Computed values

formula & symmetry & functional & theoretical energy band gap [eV] & measured \\
\hline
GaAsO$_4$ & C222$_1$ & r²SCAN & 4.16 & - \\
defect chalcopyrite CdGa$_2$Se$_4$ & - & HSE06 & 2.44 & band gap 2.43 eV (single crystal, photoelectric measurements) \\
K2ZnCr4O14·2H2O & P-1 & HSE06 & 4.09 & - \\
CsBrO$_4$ & I4$_1$/amd & HSE06 & 5.60 & - \\
Ra$_5$Bi$_2$O$_2$ & P4/mmm & HSE06 & 0.74 & - \\
CuCdGaS$_3$ & Cm & DD-r2SCANH with spin-orbit coupling & 1.57 & - \\
RbCoH$_3$ & P6$_3$/mmc & r²SCAN & 0.00 & - \\
BaCu4S3 & Pnma & HSE06 & 1.68 & - \\
Ag$_2$Ga$_2$Te$_3$S & C2 & HSE06 & 1.37 & - \\
Sr$_3$SiS$_4$ & Pmmm & HSE06 & 1.73 & - \\
TiNb$_3$S$_6$ & P6$_3$22 & r2SCAN+rVV10 & 0.00 & - \\
Zn2SnS4 & I-42m & HSE06 & 2.89 & - \\
Ca$_2$PN$_3$ & Cmce & DD-RSH-CAM & 4.68 & - \\
clinoenstatite (MgSiO3) & P21/c & HSE06 & 6.39 & MgSiO3 (enstatite, Pbca): band gap 8.8 eV (300 K, normal-incidence specular reflectance) \\
K3Cu3As2 & R-3m & r2SCAN+rVV10 & 1.36 & - \\
Ti$_4$In$_2$C & Pnnm & r²SCAN & 0.00 & - \\